DFT results

## MgZnSnO4 (Imma)
GGA-PBE results
electron band mass: 0.21 m0

## 2H-VS2 (P63/mmc)
r2SCAN meta-GGA results
total magnetic moment per atom: 0.31 Bohr magnetons per atom

## Li4SrN2 (I41/amd)
SCAN results
remark: doubtful: it includes the strain energy of another functional's geometry
formation energy from the elements: -0.58 eV per atom

## cubic AlP
r2SCAN0 results
calculated direct band gap: 5.278 eV
measured: smallest direct gap = 3.63 eV (zincblende, at zone centre, extrapolated to 0 K)

## MgGeBr6 (R3), 2D form, 2-layer
DFT-LDA results
remark: doubtful
CBM depth below vacuum: 5.90 eV

## SbGaSe2Te (Cm), 2D form, number of layers: 1
PBE+D3(BJ) results
formation energy from the elements: -0.23 eV per atom

## ordered In0.5Ga0.5Se (Cm), 2D form, 3-layer
GLLB-SC results
electron band mass: 0.16 m0

## Mg2CdZnTe4 (Cm)
r2SCAN meta-GGA results
calculated largest Eg near the Fermi energy: 1.922 eV
calculated energy separation between the highest filled and lowest empty states: 1.922 eV

## ordered Ge0.5Si0.5O2 (C2), Bi substitutional on Ge (Bi_Ge), substituted fraction x = 1/6
GGA-PBEsol results
total magnetic moment per cell: 1 μB
maximum spin magnetic moment on a single atom: 0.175 μB

## GaAl2As3(11-20) surface (P3m1), 4.0 Å thick layer
PBE0@PBE results
calculated band-gap energy: 3.25 eV

## ordered MnSi0.5Ge0.5(100) surface (P21), 13.8 Å thick layer
r2SCAN meta-GGA results
N(E) within ~0.2 eV of EF: 0.445 states/eV per atom
spin polarization around the Fermi energy: -29.85 %
maximum spin magnetic moment on a single atom: 3.213 μB

## gray As (R-3m)
GGA-PBEsol results
remark: doubtful
N(E) within ~0.4 eV of EF: 0.118 states/eV per atom

## K4CdP2 (R-3m), neutral K vacancy (10-fold site), 28-atom cell
DFT-LDA results
remark: doubtful: the moment doesn't fit the electron count, so bands are partly filled on this k-mesh
total magnetic moment per cell: 0.871 μB
maximum spin magnetic moment on a single atom: 0.051 μB

## Sn2SiGe3N8 (Pm)
GGA-PBEsol results
electron band mass: 0.23 m0

## Sb2SSeTe, neutral S-site vacancy (V_S) in a sheet, 35-atom cell, chemical potentials of the pure elements
GGA-PBEsol results
defect formation energy: 1.40 eV

## VO2(B) (C2/m), (100) face, 5.7 Å thick layer
r2SCAN meta-GGA results
CBM depth below vacuum: 5.19 eV